Calculated properties

Within HSE06, a Ga atom (bonded to 3 N at 1.91 Å; 2.1 Å from the defect's centre; 5.8 Å into the Al0.25Ga0.75N from the interface at the metal face (0001) of Al0.25Ga0.75N) at an N vacancy (charge +2; spin moment 1 μB; 5.8 Å into the Al0.25Ga0.75N from the interface at the N face (000-1) of Al0.25Ga0.75N) in a stack of Si3N4/Al0.25Ga0.75N stack with interfaces on the polar Al0.25Ga0.75N faces (remark: one small model of the interface) is found to have an intrinsic-atomic-orbital (IAO) charge of Ga (ground state) of 0.74 e. An ordered monolayer of the amine C8H19N (R-NH2 → RNH2*, R = octyl) on clean rhodium (111) surface (4.6 molecules per nm², 2 per cell) was studied in r2SCAN+rVV10 on rev-vdW-DF2 geometries (remark: this kind of calculation missed its lab check; such changes were mostly too negative), where its change in work function on coating equals -3.15 eV. Within RPBE//rev-vdW-DF2, Hf(NH2)Br2(ad) → Hf(HBr)(NH)Br(ad) on HfN(100) (Hf/N-terminated) (remark: the path's real top is probably higher; probably too high; only an estimate, as no saddle converged) is found to have an activation barrier from the adsorbed reactant of 2.02 eV. Within HSE06, In on Zn's site next to a vacancy of O in wurtzite ZnO (P63mc) (net spin 0 μB at charge +3 and 1 μB at charge +2, in a metastable form at charge +3) (remark: one charge is never the lowest (negative U); the pair isn't bound at some charges; such values missed their lab check) is found to have a relaxation energy (charge +3, from the geometry of charge +2) of 1.00 eV and a relaxation energy (charge +2, from the geometry of charge +3) of 1.37 eV. the homogeneous gas reaction OsO4 + BCl3 → OsO3(BCl2O)Cl (addition route) was studied in ωB97M-V on a saddle from the learned potential OrbMol-v2 (remark: not checked against measurements; DFT didn't confirm this saddle), where its transition-state electronic energy relative to the separated reactants (singlet path, step 2 of 2) equals 51.1 kJ/mol. Within DD-r2SCAN, the complex formed by Sn incorporated on the Si sublattice and Ga incorporated on the Si sublattice in quartz (silica) (P3_221, No. 154) (in its lowest form at each charge) (remark: the pair may not be bound; not checked against measurements) is found to have a lowest principal value of the elastic dipole (positive if it expands the crystal) (charge -1, Fermi level at the valence band top) of 1.1 eV, a middle principal value of the elastic dipole (positive if it expands the crystal) (charge -1, Fermi level at the valence band top) of 4.7 eV and a highest principal value of the elastic dipole (positive if it expands the crystal) (charge -1, Fermi level at the valence band top) of 10.1 eV. The complex formed by a N vacancy and Zn incorporated on the Ga sublattice in wurtzite gallium nitride (net spin 0 μB at charge +2 and 1 μB at charge +1) was studied in HISS + one-dimensional multiphonon theory with HSE06 coupling (remark: one charge is never the lowest (negative U); such values missed their lab check badly, and real capture can be far faster), where its direct multiphonon capture cross-section at 300 K (hole capture at charge +1) equals 9e-19 cm². CH3CH2I* → CH2CH2I* + H* on acac-precovered Ru(0001) (2.5 acac/nm²) (1.59 nm² cell, acac: acetylacetonate) was studied in harmonic transition-state theory on r2SCAN+rVV10//rev-vdW-DF2 (remark: the same calculation in rev-vdW-DF2 missed its lab check on clean surfaces' barriers; the barrier may be too high, as the path starts above the reactants' lowest state), where its log10 of the forward rate constant in s⁻¹ (200 °C) equals -10.0, its log10 of the forward rate constant in s⁻¹ (300 °C) equals -6.1, its log10 of the forward rate constant in s⁻¹ (400 °C) equals -3.4 and its log10 of the reaction probability per collision from the gas (300 °C, if the layer doesn't block it) equals -8.1. An N atom (bonded to O, and to 4 Cu of the surface) of intact adsorbed NO on bare Cu(100) (coverage 0.99 per nm²) was studied in r2SCAN on r2SCAN+rVV10 geometries, where its Bader charge of N (ground state) equals -0.26 e, its Bader charge of N (with the core hole, counting its charge) equals -0.58 e and its adsorbate's gain of Bader electrons with the core hole (which overstates the charge transfer) equals 1.14. Within HSE06 (relaxed in HSE06), hydrogen interstitial (H_i) in amorphous In-Ta oxide with In:Ta = 5:1 (mean over sites, Fermi level at the conduction band minimum, against ½H2) (remark: a learned potential made the glass; not checked against measurements; single trapped electrons weren't searched, and may be lower in hybrids) is found to have a formation energy (charge -1, counting only the hydride at -1) of 1.01 eV. The complex formed by an O vacancy and Ti incorporated on the Hf sublattice in zircon-type hafnium silicate (charge -2, spin 1, about Cs symmetry, nucleus: Hf with 7 O at 2.07 to 2.27 Å, 3.28 Å from the atom with the most spin) was studied in HSE06, where its net spin on the atom (in its Voronoi cell) equals 0.069 electrons, its net s spin on the atom (in its PAW sphere) equals 0.001 electrons, its net p spin on the atom (in its PAW sphere) equals 0.002 electrons and its net d spin on the atom (in its PAW sphere) equals 0.048 electrons. Within r2SCAN, the complex formed by a F interstitial and a Ca vacancy in CaF2 (calcium fluoride) (Fm-3m, No. 225) (charge -1, C3v symmetry, atom: the defect's F, with 1 F as neighbours) (remark: the structure may be metastable in r2SCAN) is found to have an on-site force constant (stiffest axis, with all other atoms held) of 31.7 eV/Å², an on-site force constant (middle axis, with all other atoms held) of 2.18 eV/Å² and an on-site force constant (softest axis, with all other atoms held) of 1.86 eV/Å². the reaction Ir(MeCp)(cod)* → Ir(MeCp)* + cod* on Ir(111) precovered with 0.6 (MeCp) per nm² (1.61 nm² cell, cod: 1,5-cyclooctadiene) was studied in r2SCAN+rVV10//rev-vdW-DF2 (remark: the same calculation in rev-vdW-DF2 missed its lab check on clean surfaces' barriers; DFT didn't follow the whole path), where its activation barrier from the adsorbed reactant equals 1.85 eV and its energy of the transition state relative to the gas-phase reactant equals 0.39 eV. An O atom (of a hydroxyl; neighbours In at 2.18 Å (which has 6 O), Ga at 2.24 Å (6 O), In at 2.25 Å (6 O); H at 0.979 Å; 0.98 Å from the defect) at interstitial H (charge +1; as a hydroxyl; nearest metals Ga at 2.6 Å, In at 2.7 Å, In at 2.8 Å, In at 2.8 Å and Ga at 3.1 Å) in amorphous In-Ga oxide (In:Ga = 2:1) was studied in r2SCAN with half a core hole (remark: such values missed their lab check; a learned potential made the glass), where its shift of the onset of the O K-edge absorption (relative to the same atom without the defect) equals 2.47 eV and its shift of the centroid of the O K-edge absorption (relative to the same atom without the defect) equals 1.27 eV. Within r2SCAN+rVV10//rev-vdW-DF2, SiH2I2 adsorbed on Ni/Si-terminated NiSi(111) precovered with 1.9 Me-amd per nm² (1.54 nm² cell, Me-amd: N,N'-dimethylacetamidinate) (remark: the same calculation in rev-vdW-DF2 missed its lab check on clean surfaces; a pose with a barely broken bond is lower; an adsorbed state may be short-lived; it may split as it lands; the search may have missed a lower arrangement of the layer) is found to have an adsorption energy (negative if bound) of -0.65 eV. Within r2SCAN, the [1-100] symmetric tilt grain boundary with (11-21) boundary plane in hcp Ti (pulled along its normal at 0 K with the lateral lattice held, 36-site bicrystal 5.1 Å across at its narrowest with boundaries 13 Å apart, 450 eV cutoff, strain counted from the clean bicrystal's length, tension positive) (remark: a lower structure of the boundary may exist; the cell's two boundaries interact; not fully relaxed) is found to have a normal stress (at 36% strain) of 12.0 GPa. the gas-phase abstraction Rh(MeCp)(chd) + Br → Rh(cyclo[CH2CHCHCHCHCH])(MeCp) + HBr (chd: 1,3-cyclohexadiene) was studied in ωB97X-D3(BJ), where its activation entropy at 298 K and 1 bar (from separated reactants, doublet path) equals -123.1 J/(mol K) and its zero-point contribution to the activation enthalpy (from separated reactants, doublet path) equals -19.3 kJ/mol. Within ωB97M(2) with measured sublimation enthalpies and rev-vdW-DF2's formation energy of the solid, the net deposition reaction 5Mo(C6H6)2(g) + 6SiH3Cl(g) = Mo5Si3(s) + 10C6H6(g) + 3SiCl2(g) + 9H2(g) (remark: the same calculation in ωB97M-V missed its lab check) is found to have a reaction enthalpy at 298 K of -5.65 eV. An O atom (bonded to 2 Ga and 1 Zn at 1.85 to 1.98 Å) in amorphous In-Ga-Zn-O (In:Ga:Zn = 2:3:1) (defect-free, quenched sample 4) was studied in r2SCAN with semicore states (remark: such values missed their lab check; a learned potential made the glass), where its quadrupole coupling C_Q of ¹⁷O equals 5.73 MHz. Within TASK on r2SCAN+rVV10 geometries, a (001)-oriented polar orthorhombic Hf0.5Zr0.5O2 film (space group Pca2_1) between two short-circuited RuAl(110) electrodes (8 cation planes thick, ordered alloy, CsCl-type RuAl strained to fit the film, abrupt single-domain model, polarization counted from cubic fluorite, with 1/2 O added for each outermost cation at its top interface, at the top electrode) (remark: the same calculation in r2SCAN+rVV10 missed its lab check; includes any change in the interface's bonding) is found to have a change in the electron barrier on polarization switching (pointing away from the electrode minus toward it) of 0.07 eV. the second transition state in the aqueous oxidation of the Si-Si bond of SiH(OH)-SiH2 in the ring SiH(OH)(SiH2)5 (a cluster model of amorphous silicon) by H2O2 (3 further explicit waters, etchant at 1 mol/L, multistep oxidation; at this point: Si-O forms, Si-Si breaks, O-O breaks and 2 H transfers) was studied in ωB97M-V/SMD//B3LYP-D4, where its Si-Si Wiberg bond order (bond to the leaving group) equals 0.71, its intrinsic atomic orbital charge on the central Si equals 0.85 e and its intrinsic atomic orbital charge on the leaving Si equals 0.14 e. a regular Si-N bond near the interface of nitrided SiO2 on the polar faces of 4H-SiC (0.3 Å into the amorphous SiO2 from interface 1, the Si face, (0001), of 4H-SiC against nitrided SiO2, total charge 0, reaction: among the atoms of Si-N + HCl, a step that breaks Si-C and Cl-H and forms Si-Cl, Si-C and N-H) was studied in HISS + transition-state theory with a kT/h prefactor (remark: one path at one site in one model; a more direct path may be much lower; more than one step, with one saddle converged; the reactants have a lower arrangement; not checked against measurements), where its log10 of the zero-point-corrected forward rate per second (at 125 °C) equals 8.6 and its log10 of the zero-point-corrected forward rate per second (at 400 °C) equals 10.6. Within PBE0-D3(BJ)/SMD//B3LYP-D4, the aqueous cleavage of the Si-O bond of Si(OH)2-O in the ring Si(OH)2O(SiH2O)3 (a cluster model of SiO2) by two HF (3 further explicit waters, etchant at 1 mol/L, its parts already together, associative path) (remark: this method missed its lab check; in ωB97M-V/SMD it lies below a neighboring minimum, so is no barrier from that side) is found to have a Gibbs energy of the second transition state relative to the separated reactants (H transfer, 25 °C) of 32.9 kJ/mol. Interstitial Ag in α-tellurium dioxide (P4_12_12, No. 92) was studied in r2SCAN, where its distance from the Ag atom to its nearest neighbour, O (charge +3) equals 1.98 Å, its distance from the Ag atom to its nearest neighbour, O (charge +2) equals 2.07 Å, its distance from the Ag atom to its nearest neighbour, O (charge +1) equals 2.26 Å and its distance from the Ag atom to its nearest neighbour, O (charge -1) equals 2.21 Å. Within HSE06 on r2SCAN geometries, an In atom (bonded to 6 O; 3.71 Å from the defect) at an O vacancy holding two H (charge 0; as two H on metals; the missing O was bonded to 2 In and 2 Zn; nearest metals In at 2.2 Å, In at 2.2 Å, Zn at 2.4 Å, Zn at 3.1 Å and Zn at 3.1 Å) in amorphous In-Ga-Zn oxide (In:Ga:Zn = 2:1:3) (remark: such values missed their lab check, which had only other elements; a learned potential made the glass; the sign means little, as η is near 1) is found to have a quadrupole coupling C_Q of ¹¹⁵In of -240 MHz. The metal atom (of those within 4 Å) whose 1s level changes most at an O vacancy (charge +2) in amorphous In-Ga-Zn-O (In:Ga:Zn = 4:2:3) was studied in HSE06 ΔSCF on r2SCAN geometries (remark: not checked against measurements; a learned potential made the glass; some sites include a lasting rearrangement of the glass), where its scatter (1σ) of the core-level In 3d binding-energy shift (over 11 sites where that is In) equals 0.24 eV. Within DD-PBE0 on HSE06 geometries, Mn incorporated on the Si sublattice in 3C-silicon carbide (F-43m, No. 216) (3C polytype, charge -2, spin 5/2, about Td symmetry) is found to have a net spin on all the C atoms of 0.39 electrons, a net spin on all the Mn atoms of 4.11 electrons and a net spin on all the Si atoms of 0.50 electrons. Cl incorporated on the O sublattice in cubic yttrium oxide (charge 0, spin 1/2, about C1 symmetry, nucleus: Y with 6 O at 2.27 to 2.34 Å, 3.62 Å from the atom with the most spin) was studied in HSE06 (remark: hardly checked against measurements for such a metal; the orbital term is left out, and may be large; the isotropic part lacks core polarization), where its isotropic ⁸⁹Y hyperfine coupling a equals -23.0 MHz and its axial ⁸⁹Y hyperfine coupling b (A∥ = a + 2b) equals -1.38 MHz. Interstitial Ni in Al7BN8 (Cm, No. 8) (an ordered alloy, in the growth that favours it most, with chemical potentials relative to the elements of 0 eV for Ni) was studied in r2SCAN with HSE06 band edges (remark: a lower state may be missing; not checked against measurements), where its formation energy with Fermi level in mid gap equals 2.26 eV. Within r2SCAN+rVV10//rev-vdW-DF2, the reaction MoCp(CO)2(NO)* → MoCp(CO)2* + NO* on Mo(321) precovered with 6.6 CO per nm² (1.67 nm² cell) (remark: the same calculation in rev-vdW-DF2 missed its lab check on clean surfaces' barriers; the saddle has no imaginary mode on a rigid slab; the layer rearranges into a higher form than its reference, and a lower one may exist) is found to have an activation barrier from the adsorbed reactant of 0.96 eV and an energy of the transition state relative to the gas-phase reactant of -4.55 eV. Within r2SCAN, vacancy-mediated migration of Ca in Ta2N (ditantalum nitride) (P-31m, No. 162) (on Ta's site, paired with a vacancy of Ta) is found to have a Bader charge of Ca (at the transition state) of 1.20 e, a magnetic moment of Ca (at the transition state) of 0 μB, a relaxation volume (at the transition state) of 4.8 Å³ and a shortest Ca-N distance (at the transition state) of 2.25 Å. Within harmonic transition-state theory on RPBE//rev-vdW-DF2, the reaction AlF* → Al* + F* on Al-terminated D023-ZrAl3(110) is found to have a log10 of the forward rate constant in s⁻¹ (200 °C) of 8.8, a log10 of the forward rate constant in s⁻¹ (300 °C) of 9.4, a log10 of the forward rate constant in s⁻¹ (400 °C) of 9.9, a log10 of the backward rate constant in s⁻¹ (300 °C, per site at unit coverages) of 8.5 and a log10 of the reaction probability per collision from the gas (300 °C) of 0.0.